First-principles data

DFT-r2SCAN predicts that ZrNbW<sub>2</sub>N<sub>4</sub>(11-20) (space group P-6m2, No. 187) (thickness t = 4.4 Å) has an E<sub>surf</sub> of 2.07 J/m².